Simulation summary

r²SCAN+rVV10 predicts that an adatom of Nb on free-standing monolayer 2H-WSe2 (remark: the same atoms are lower as another defect; not checked against measurements) has a binding energy of the free neutral atom to the sheet (positive if bound) of 1.71 eV.
HSE06 predicts that free-standing 2H-MoSe$_2$ monolayer with an adsorbed I atom (remark: not checked against measurements) has a binding energy of the free neutral atom to the sheet (positive if bound) of 0.37 eV.